Q: What does r2SCAN meta-GGA give for CrNaP2S6 [No. 43]?
A: The ΔEf is -0.7 eV atom⁻¹.

Task: estimate the r2SCAN meta-GGA result for SrTiO [P4/nmm].
Answer: ΔEf -1.8 eV atom⁻¹

Task: estimate the r2SCAN meta-GGA result for Ni2Mn3O8 [Pmn21].
Answer: ΔEf -1.8 eV atom⁻¹

Q: What does r2SCAN+rVV10 give for Pb2FeSb [No. 12]?
A: The ΔEf is 0.0 eV atom⁻¹.

Task: estimate the r2SCAN+D4 result for TiZnBi2O6 [No. 3].
Answer: ΔEf -1.8 eV atom⁻¹

Task: estimate the HSE06 hybrid DFT result for NaMn3CrSe5 [Ama2].
Answer: ΔEf -1.0 eV atom⁻¹

Task: estimate the HSEsol result for CsLuAsO4F [No. 33].
Answer: ΔEf -2.6 eV atom⁻¹

Q: What does r2SCAN meta-GGA give for V3Ti9Ba11KN24 [No. 35]?
A: The ΔEf is -1.4 eV atom⁻¹.